First-principles data

compound; space group; system; theory; remark; result
vitreous TiO₂; -; reaction Ti-O + CH3OH → Ti-OCH3 + H-O of one molecule with one Ti-O bond, at one 1.95 Å bond picked as typical, with the attacked Ti bonded to 6 O, and the leaving O to 3 Ti at angles of 107° and 135° to the bond; transition-state theory on r2SCAN+rVV10; "not checked against measurements; a learned potential made the glass; other bonds change too; may be several orders of magnitude too high; the search is unsure in glasses with a metal; includes the molecule's move from another atom, where it may react more easily; rough, as the saddle's unstable mode wasn't resolved; the attacked bond doesn't fully break; a higher saddle may lie on the way; no tunnelling or back reaction"; log10 of the rate constant in s⁻¹ (once the molecule is beside the bond, 25 °C) -2.6
Ti2AlC; P63/mmc; Ar migration by the interstitial mechanism, on the way Ar takes a site of Al and pushes that atom out, in the fastest direction, within the (001) plane; PBEsol + harmonic transition-state theory on rescaled r2SCAN geometries and vibrations; "not checked against measurements; one hop wasn't confirmed by a DFT saddle, so a barrier may be higher; a lower path may have been missed; most of the impurity would be trapped at vacancies, so a measured diffusivity would be lower"; "log10 of the diffusivity in m²/s (100 °C) -15.2; log10 of the diffusivity in m²/s (400 °C) -11.1; log10 of the diffusivity in m²/s (800 °C) -9.2; activation energy of diffusion (Arrhenius slope at 400 °C) 0.68 eV; log10 of the diffusion prefactor D0 in m²/s (400 °C) -6.0"
a-HfO₂/a-SiO₂ MIM structure (TiN(001) electrodes, added O dose of 1.7 × 10¹⁴ atoms/cm²); -; "O vacancy (4.1 Å into the amorphous SiO2 from the electrode's outer plane; nearest its centre are Si at 1.3 Å, Si at 1.5 Å and O at 2.4 Å) in a stack"; PBEsol on r2SCAN geometries; "atoms' shifts narrowly missed their lab check; one small model of the interface; the stack has a lower, rebuilt form"; "initial-state Si 2p binding-energy shift caused by the defect (one atom 4.1 Å from the defect's centre) 0.01 eV; initial-state Si 2p binding-energy shift caused by the defect (one atom 4.2 Å from the defect's centre) 0.05 eV; initial-state O 1s binding-energy shift caused by the defect (one atom 4.3 Å from the defect's centre) -0.01 eV"
hexagonal GaN; -; Ca-Ca pair (Ca_Ga–Ca_Ga), in its lowest form at each charge; DD-r2SCAN; not checked against measurements; "relaxation volume (charge -1, Fermi level at the valence band top) 22.2 Å³; relaxation volume (charge -1, Fermi level at the conduction band bottom) 16.1 Å³; slope of the formation energy with tensile biaxial strain in the (001) plane (charge -1, Fermi level at the valence band top) -525 meV/%; slope of the formation energy with tensile strain under uniaxial stress along [100] (charge -1, Fermi level at the valence band top, minimum over orientations) -180 meV/%; slope of the formation energy with tensile strain under uniaxial stress along [100] (charge -1, Fermi level at the valence band top, maximum over orientations) -175 meV/%"
vacant O site in amorphous In–Ga oxide (In:Ga = 3:1); -; 180-atom sample no. 2; HISS + transition-state theory with r2SCAN prefactors; "a learned potential made the glass; not checked against measurements"; "log10 of the defect's diffusivity in cm²/s (charge +2, at 100 °C) -26.7; log10 of the defect's diffusivity in cm²/s (charge +2, at 200 °C) -21.1; log10 of the defect's diffusivity in cm²/s (charge +2, at 300 °C) -17.4; log10 of the defect's diffusivity in cm²/s (charge +2, at 400 °C) -14.8"
amorphous InGaO_x (In/Ga = 2/1); -; Ga atom (bonded to 4 O at 1.82 to 1.86 Å), defect-free, quenched sample 6; LAK on r2SCAN geometries; "such values missed their lab check; a learned potential made the glass; the sign means little, as η is near 1"; quadrupole coupling C_Q of ⁷¹Ga -4.5 MHz
monoclinic ZrO₂; P2₁/c; Cl-F pair (Cl_O–F_O), charge -1, spin 1/2, on the O site with 3 Zr at a mean 2.09 Å and the O site with 3 Zr at a mean 2.09 Å, about C1 symmetry, nucleus: Zr with 5 O at 2.11 to 2.27 Å, 1 F at 2.35 Å and 1 Cl at 2.41 Å, 4.52 Å from the atom with the most spin; DD-PBE0 on HSE06 geometries; "not checked against measurements; this charge is never the stable one"; quadrupole coupling eQVzz/h of ⁹¹Zr -42.3 MHz
pristine p(2×2)-reconstructed Ge(100) with buckled dimers; -; "surface Ge atom (bonded to 2 Ge, and to C of the adsorbate; 0.6 Å below the adsorbate-free surface's top heavy atom) beside reacted CH2 (inserted into a surface Ge-Ge bond), coverage 0.78 per nm²"; r2SCAN on r2SCAN+rVV10 geometries; "other products may be lower; less sure, as electrons probably drifted into a level that the hole pulls down"; Bader charge of Ge (with the core hole, counting its charge) 0.17 e
O-site N with added H close to the a-HfO₂/a-InGaZn₄O₇ interface; -; 0.5 Å into the amorphous InGaZn4O7 from interface 1; DFT (r2SCAN); "one site in one model; its depth differs with its charge; the passivant doesn't stay bonded at the defect; not checked against measurements"; binding energy (positive if bound) relative to a free H atom (charge +2 before and after) 4.23 eV
bare Cu(111); -; "C atom (bonded to 2 H and 2 C; one of 2 alike) of intact adsorbed (di-sec-butylamino)silane, coverage 1.14 per nm²"; r2SCAN+rVV10; -; "bond length C-H 1.10 Å; shortest bond length C-C 1.52 Å; longest bond length C-C 1.53 Å; height above the adsorbate-free surface's top heavy atom 3.3 Å"
diffusion of the Si self-interstitial along the (103)[010] symmetric tilt grain boundary in C11b MoSi2; -; -; DFT-PBEsol; not checked against measurements; segregation energy from the same defect in bulk MoSi2 (negative if bound) -0.21 eV
α-cristobalite SiO₂(101) slab bearing 4.9 single silanols (≡Si-OH) per square nanometer of surface; -; band of the O-H stretch of weakly hydrogen-bonded OH bonded to Si (2 modes per cell) at the reacting site before the step O-HfCl3* + H2O2 → O-HfCl2(OOH)* + HCl (earlier: HfCl4 binds at O-H and loses Cl as HCl), 1.6 nm² cell; rev-vdW-DF2; not checked against measurements; infrared intensity (per cell, field normal to the surface) 75 km/mol
gaseous InMe(vinyl); -; name: methyl(vinyl)indium; G0W0@ωB97X-D3(BJ)//ωB97X-D3(BJ); not checked against measurements; "binding energy of occupied level 1 (counted from the highest, with levels of like energy grouped) 7.1 eV; binding energy of occupied level 2 (counted from the highest, with levels of like energy grouped) 9.1 eV; binding energy of occupied level 3 (counted from the highest, with levels of like energy grouped) 9.6 eV; binding energy of occupied level 4 (counted from the highest, with levels of like energy grouped) 10.1 eV; binding energy of occupied level 5 (counted from the highest, with levels of like energy grouped) 11.9 eV; binding energy of occupied level 6 (counted from the highest, with levels of like energy grouped) 12.5 eV"
Langmuir–Hinshelwood step RuCl₂(CO)₃* + Zn* → RuCl(CO)₃* + ZnCl* on the (0001) surface of Ru precovered with 15.7 Zn per nm²; -; 1.59 nm² cell; optB88-vdW//rev-vdW-DF2; "the same calculation in rev-vdW-DF2 missed its lab check on clean surfaces' barriers; the clean surface's cell may differ in width; the clean surface's value is doubtful; it binds differently on the clean surface"; energy of the transition state less that on the clean surface, both relative to the gas 3.09 eV
bare ZrN(100); -; ordered monolayer of the carboxylic acid C7H6O2 (R-COOH → RCOO* + ½ H2, R = phenyl); optB88-vdW on rev-vdW-DF2 geometries; this kind of calculation missed its lab check; packing density with the lowest energy per molecule (out of 3.18, 3.82 and 4.77) 4.77 molecules/nm²
the reaction Ti(CH3)Cl3* → Ti(CH2)Cl3* + H* on Al-terminated Al3Ti(110) precovered with 5.7 C2H5 per nm²; -; 1.4 nm² cell; harmonic transition-state theory on rev-vdW-DF2; "this method missed its lab check on clean surfaces' barriers; the layer rearranges into a higher form than its reference, and a lower one may exist; a lower path may have been missed; may be too fast, as any rise to the separated fragments isn't counted"; log10 of the reaction probability per collision from the gas (300 °C, if the layer doesn't block it) -18.2